{"compound": "cubic Y2O3", "space_group": "Ia-3", "system": "Mn on Y's site, charge -1, spin 5/2, on the Y site with 6 O at a mean 2.28 Å, about S6 symmetry, nucleus: Mn with 6 O at 2.30 Å, part of the defect and with the most spin", "method": "DD-PBE0 on HSE06 geometries", "atomic spin population (Voronoi partitioning) [electrons]": 4.723}